| Crystal | Space group | System | Functional | Volume [Å³ per atom] |
|---|---|---|---|---|
| Ni3AgAu2In6 | R-3 | (0001) in-plane biaxial strain of +3% | HSE | 20.7 |